B at the Σ17(410)[001] STGB in fcc Cu, one impurity atom per 0.79 nm²
functional: DFT (PBEsol)
remark: the same calculation in r2SCAN missed its lab check
E_seg at the most stable segregation site, relative to an interstitial site in bulk Cu (negative if bound): -1.64 eV

B at the Cu(111)/Ta2N(0001) coincidence interface (trigonal Ta2N, Ta-terminated), substitution at the most compressed Cu site, coverage one solute per 0.72 nm², 13 and 9 surface cells matched, relative rotation 13.9°, Ta2N strained -1.2% and -1.2%
functional: DFT (r2SCAN)
remark: not checked against measurements; an idealized interface, with no sites tried inside the Ta2N
E_seg vs. interstitial solute in bulk Cu (E_seg < 0: segregation favored): -1.56 eV

O solute at the CSL-matched Cu(111)‖W(110) interface, on the most compressed Cu site, 1 solute/1.11 nm², 10:8 surface cells, twisted by 5.3°, W strained by -0.3% and -2.3% in plane
functional: DFT (r2SCAN)
remark: not checked against measurements; an idealized interface, with no sites tried inside the W
E_seg vs. interstitial solute in bulk Cu (E_seg < 0: segregation favored): 0.21 eV

boron at the coincidence-lattice interface of copper (111) with the oxygen-terminated (0001) face of α-quartz SiO2, one solute per 0.66 nm² of interface, lattice-matched at 4:1 surface cells with a 0° twist, mismatch strain of 2.8% and 2.8% taken up by SiO2
functional: DFT (r2SCAN)
remark: not checked against measurements; an idealized interface, with no sites tried inside the SiO2
E_seg at the most stable segregation site, relative to an interstitial site in bulk Cu (negative if bound): -3.18 eV